Simulation summary

bare, unpassivated (110) GaAs, Cl atom (bonded to Ti; one of 2 alike) of intact adsorbed TiCl4, coverage 0.74 per nm² | HSE06 ΔSCF on r2SCAN+rVV10 geometries (remark: not checked against measurements) | Cl 2p3/2 XPS chemical shift referenced to the Cl atom bonded to Ti in the free TiCl4 molecule: -2.76 eV
clean W(110), Cl atom (bonded to Ta) of intact adsorbed TaCl5, coverage 0.88 per nm² | r2SCAN ΔSCF on r2SCAN+rVV10 geometries (remark: not checked against measurements; partly dissociated, with a bond stretched by over 18%; at best metastable, as a reacted form is lower; a charge-transfer final state, so the main line may lie higher) | ΔE_B(Cl 2p3/2) + Φ(adsorbate-free surface), relative to the average over 5 Cl bonded to Ta in gaseous TaCl5: -2.78 eV | final-state (screening) part of the Cl 2p3/2 shift (relative to Cl bonded to Ta in gaseous TaCl5, a mean over 5 such atoms, after adding the adsorbate-free surface's work function): -1.95 eV